DFT results

## the reaction Ru(acac)3* → Ru(acac)2* + acac* on Ru(10-15), acac: acetylacetonate
harmonic transition-state theory on RPBE//rev-vdW-DF2 results
remark: the barrier may be too low, as DFT didn't follow the whole path; the barrier may be far too high, as the path may not begin at the reactant's lowest pose
log10 of the forward rate constant in s⁻¹ at 200 °C: 3.2
log10 of the forward rate constant in s⁻¹ at 300 °C: 4.8
log10 of the forward rate constant in s⁻¹ at 400 °C: 6.0
log10 k_b (s⁻¹ per site, unit coverages) at 300 °C: -11.3
log10 of the reaction probability per incident gas molecule at 300 °C: -4.6